Computed values

pyrite-type ZnS$_2$ was studied in r2SCAN meta-GGA, where its magnetic moment per atom equals 0.00 μB/atom.

cubic perovskite LaTiO$_3$ (double counting: following, kelvin: 600) was studied in PBEsol+DMFT at 600 K, where its magnetic-ion character at the poorer band edge in DMFT, set to 0 if gapless or if a wide band determines the gap equals 0.0 %.

Al3VO6 (P-1) was studied in r2SCAN+U, where its formation energy equals -3.15 eV/atom.

cubic lithium cobaltate (Fd-3m, cubic) was studied in r2SCAN meta-GGA, where its ion-clamped dielectric constant (r²SCAN) equals 6.10.

BaSrMgIrO$_6$ (F$\bar{4}$3m, no. 216) was studied in r2SCAN meta-GGA, where its formation energy equals -2.31 eV/atom.

Within r2SCAN+rVV10, CdPbPo$_2$ (R$\bar{3}$m, no. 166) is found to have a volumetric mass density of 9.31 g/cm3, an energy above the lowest-energy combination of other phases of 43 meV atom⁻¹, an atomisation energy per atom of 2.61 eV/atom and a DOS at the Fermi level of 0.09 per eV per atom.

U$_3$O$_6$F (P$\bar{1}$, no. 2) was studied in r2SCAN meta-GGA, where its calculated E$_g$ (direct) equals 0.11 eV.

In the lab, Ca3V2O8 (R3c) shows a formation enthalpy of -3782.5 kJ/mol (298 K). Within r2SCAN meta-GGA, Ca$_3$V$_2$O$_8$ (R$\bar{3}$m, no. 166) is found to have a formation energy of -3.08 eV/atom.

Within r2SCAN+rVV10, NaLi$_2$Zn$_3$P$_3$ (P3m1, no. 156) (ISPIN = 1) is found to have a volume of 16.6 Å³ per atom.

Measurements on Ag2Se (P212121) find a density of 8 g/cm³ and a cohesive energy of 2.91 eV per atom (heats of formation). Within r2SCAN meta-GGA, Ag$_2$Se (P42$_1$2, no. 90) is found to have a volumetric mass density of 6.97 g/cm3, an energy above the lowest-energy combination of other phases of 11 meV atom⁻¹ and an atomisation energy per atom of 2.88 eV/atom.

Within DFT (PBE), Ta2Ir7B (Cm) is found to have a formation energy of -0.57 eV/atom.

Within r2SCAN meta-GGA, BaBi$_2$O$_6$ (P$\bar{3}$1m, no. 162) is found to have a volume of 17.5 Å³ per atom.

LiNi2O4 (R-3m) was studied in r2SCAN+U, where its magnetic moment per atom equals 0.00 μB/atom.

Within r2SCAN meta-GGA, YCuSn (P3m1, no. 156) is found to have a volumetric mass density of 6.92 g/cm3, an energy above the lowest-energy combination of other phases of 53 meV atom⁻¹, an atomisation energy per atom of 4.38 eV/atom and a DOS at the Fermi level of 0.30 per eV per atom.

Within r2SCAN+U+rVV10, Mn2FeO3F (Ima2) is found to have a volume of 11.8 Å³ per atom.

Within r2SCAN meta-GGA, Mn2RhGe2 (Pmma) is found to have a volumetric mass density of 7.67 g/cm3, an energy above the lowest-energy combination of other phases of 77 meV atom⁻¹, an atomisation energy per atom of 4.23 eV/atom and a DOS at the Fermi level of 0.44 per eV per atom.

Within r2SCAN meta-GGA, ThFeSbN (P4/nmm, no. 129) is found to have a volume of 20.4 Å³ per atom.

CsAlTiO4 (Imm2) was studied in r2SCAN meta-GGA, where its volumetric mass density equals 3.50 g/cm3, its energy above the lowest-energy combination of other phases equals 13 meV atom⁻¹ and its atomisation energy per atom equals 5.96 eV/atom.

Ag2P2O7 (C2/m) was studied in r2SCAN meta-GGA, where its volumetric mass density equals 4.09 g/cm3 and its atomisation energy per atom equals 4.45 eV/atom.

CsTaF$_6$ (F$\bar{4}$3m, no. 216) was studied in r2SCAN meta-GGA, where its volumetric mass density equals 3.59 g/cm3, its energy above the lowest-energy combination of other phases equals 54 meV atom⁻¹ and its atomisation energy per atom equals 5.22 eV/atom.

Within r2SCAN meta-GGA, Fe$_7$RhH (Pmm2, no. 25) is found to have a largest atomic magnetic moment of 3.14 μB, a μ$_{0M}$ of 2.33 T, a spin polarization ratio at the Fermi energy (absolute value) of 35 % and an energy of the lowest non-ferromagnetic order relative to the ferromagnetic state of 38 meV per magnetic atom.

Within r2SCAN meta-GGA, Mn$_8$Co$_3$Pt$_5$ (Pm$\bar{3}$m, no. 221) is found to have a formation energy of -0.50 eV/atom.

Experiment gives KMgF3 (Pm-3m) a density of 3.188 g/cm³ (cubic perovskite, 293 K, X-ray density). perovskite KMgF$_3$ (Pm$\bar{3}$m, no. 221) was studied in r2SCAN meta-GGA, where its volumetric mass density equals 3.17 g/cm3, its energy above the lowest-energy combination of other phases equals -24 meV atom⁻¹ and its atomisation energy per atom equals 4.62 eV/atom.

Rb$_2$Tl$_2$Se$_5$ (C2/c, no. 15) was studied in r2SCAN+rVV10, where its magnetic moment per atom equals 0.00 μB/atom.

ScMg$_5$Au$_4$ (R$\bar{3}$m, no. 166) was studied in r2SCAN meta-GGA, where its shear modulus equals 30 GPa and its Young's modulus equals 79 GPa.

Within DFT (PBE), Li$_8$Al$_3$Si$_5$ (P$\bar{4}$3m, no. 215) is found to have a magnetic moment per atom of 0.00 μB/atom.

Within G0W0 with the Bethe-Salpeter equation (from r2SCAN), BaAlSi$_5$O$_2$N$_7$ (P1, no. 1) (remark: estimated for the indirect exciton, with the direct one at 6.00 eV) is found to have a calculated optical energy gap from BSE on top of G0W0 of 5.38 eV.

KSrOsTcO$_6$ (F$\bar{4}$3m, no. 216) was studied in r2SCAN meta-GGA, where its magnetic moment per atom equals 0.00 μB/atom.

PbAl$_2$O$_4$ (Amm2, no. 38) was studied in DFT (PBE), where its calculated E$_{gap}$ equals 3.18 eV.

KBH$_4$ (P4$_2$/nmc, no. 137) was studied in r2SCAN meta-GGA, where its energy required to liberate one H$_2$ molecule equals 1.23 eV per molecule and its mass of H$_2$ liberated in step 1 per unit mass of starting material equals 5.61 %.

Ba$_2$LaSbO$_6$ (Fm$\bar{3}$m, no. 225) was studied in r2SCAN meta-GGA, where its volumetric mass density equals 6.44 g/cm3, its energy above the lowest-energy combination of other phases equals 9 meV atom⁻¹ and its atomisation energy per atom equals 5.61 eV/atom.

K$_2$TcI$_6$ (P2$_1$/c, no. 14) was studied in r2SCAN meta-GGA, where its volumetric mass density equals 4.27 g/cm3, its energy above the lowest-energy combination of other phases equals -28 meV atom⁻¹ and its atomisation energy per atom equals 2.64 eV/atom.